Task: estimate the r²SCAN result for monoclinic (P21/c) ZrO2 with Mn on 9.38% of the cation sites and compensating vacancies on 4.69% of the O sites (stress-free, one quasi-random Zr29Mn3O61 cell) (remark: not checked against measurements).
Answer: calculated band gap (counting any defect levels) 1.79 eV

Q: What does r²SCAN give for wurtzite GaN with La on 8.33% of the cation sites ((0001) film at -2% biaxial strain, one quasi-random Ga44La4N48 cell) (remark: the same calculation in HSE06 missed its lab check)?
A: The calculated band gap (counting any defect levels) is 1.95 eV.

Task: estimate the LDA result for tetragonal (P42/nmc) ZrO2 with Ce on 12.5% of the cation sites (stress-free, one quasi-random Zr28Ce4O64 cell) (remark: not checked against measurements).
Answer: calculated band gap (counting any defect levels) 2.41 eV

Q: What does r²SCAN give for zincblende Al$_{0.67}$Sc$_{0.33}$N with 2.08% of the cations replaced by Ca and 2.08% of the anions by O (zero stress, one Al$_{31}$Sc$_{16}$CaN$_{47}$O special quasirandom structure (SQS)) (remark: the same calculation in HSE06 missed its lab check)?
A: The calculated band gap (counting any defect levels) is 2.89 eV.

Task: estimate the r²SCAN result for non-polar orthorhombic (Pbcn) Hf0.5Zr0.5O2 with S on 3.12% of the anion sites (zero stress, one Hf$_{16}$Zr$_{16}$O$_{62}$S$_{2}$ special quasirandom structure (SQS)) (remark: not checked against measurements).
Answer: calculated band gap (counting any defect levels) 3.57 eV

Task: estimate the HSE06 on r²SCAN+rVV10 geometries result for planar-constrained hexagonal h-Ga$_{0.75}$Sc$_{0.25}$N with 8.33% of the cations replaced by Lu (zero stress, one Ga$_{32}$Sc$_{12}$Lu$_{4}$N$_{48}$ special quasirandom structure (SQS)) (remark: this method missed its lab check).
Answer: calculated band gap (counting any defect levels) 2.62 eV

Task: estimate the r²SCAN+rVV10 result for ZnO (wurtzite) ((0001) film, ε$_{xx}$ = ε$_{yy}$ = +1%) (remark: the same calculation in HSE06 missed its lab check).
Answer: calculated band gap 1.22 eV

Task: estimate the HSE06 result for polar orthorhombic (Pca2_1) Hf$_{0.5}$Zr$_{0.5}$O$_{2}$, La on 6.25% of cation sites, Si on 3.12% of cation sites, compensating O vacancies on 1.56% of O sites (zero stress, one Zr$_{15}$Hf$_{14}$La$_{2}$SiO$_{63}$ special quasirandom structure (SQS)) (remark: not checked against measurements).
Answer: calculated band gap (counting any defect levels) 5.49 eV

Q: What does HSE06 give for nonstoichiometric wurtzite-type ZnO in which 4.17% of the oxygen positions are left empty and uncompensated (Zn$_{48}$O$_{46}$ periodic cell, no epitaxial constraint, relaxed lattice) (remark: this method missed its lab check)?
A: The calculated band gap (counting any defect levels) is 2.44 eV.

Q: What does DD-PBE0 on r²SCAN+rVV10 geometries give for oxygen-deficient Mg-doped rutile TiO$_{2}$ (1 Ti-site Mg and 1 O vacancy in 8 f.u.) (lowest-energy arrangement considered, (101) film with in-plane lattice parameters fixed to those of MoO$_{2}$, SG P1) (remark: not checked against measurements; for one orientation of the dopants)?
A: The calculated band gap is 3.81 eV.

Q: What does HSE06 on r²SCAN+rVV10 geometries give for polar Pca2₁ orthorhombic Hf$_{0.5}$Zr$_{0.5}$O$_{2}$ ((111) film, -2% biaxial strain, Hf$_{16}$Zr$_{16}$O$_{64}$ SQS cell, homogeneous polarization switching via the tetragonal phase)?
A: The calculated band gap (at the transition state) is 6.04 eV.

Q: What does HSE06 on r²SCAN+rVV10 geometries give for tetragonal (P42/nmc) HfO2 with Al on 12.5% of the cation sites, Ti on 6.25% of the cation sites and compensating vacancies on 3.12% of the O sites (stress-free, one quasi-random Hf26Al4Ti2O62 cell) (remark: not checked against measurements; the tetragonal cell is distorted, and is tetragonal only on average)?
A: The calculated band gap (counting any defect levels) is 4.72 eV.

Task: estimate the HSE06 result for ZrO$_{2}$:Sn (polar orthorhombic, Pca2_1) with Sn on 3.12% of cation sites and 1.56% of O sites vacant, the vacancies uncompensated (zero stress, one Zr$_{31}$SnO$_{63}$ special quasirandom structure (SQS)) (remark: not checked against measurements).
Answer: calculated band gap (counting any defect levels) 3.61 eV

Q: What does HSE06 on r²SCAN+rVV10 geometries give for HfO$_{2}$ with the monoclinic P21/c structure and 25% cationic substitution by Sn (zero stress, one Hf$_{24}$Sn$_{8}$O$_{64}$ special quasirandom structure (SQS)) (remark: not checked against measurements)?
A: The calculated band gap (counting any defect levels) is 4.94 eV.

Q: What does HSE06 give for wurtzite AlN with Sb on 16.7% of the cation sites (stress-free, one quasi-random Al40Sb8N48 cell) (remark: this method missed its lab check)?
A: The calculated band gap (counting any defect levels) is 1.15 eV.

Task: estimate the HSE06 result for Pca2₁ ZrO$_{2}$ with Al on 6.25% and Ta on 6.25% of the cation sites (zero stress, one Zr$_{28}$Al$_{2}$Ta$_{2}$O$_{64}$ special quasirandom structure (SQS)) (remark: not checked against measurements).
Answer: calculated band gap (counting any defect levels) 5.36 eV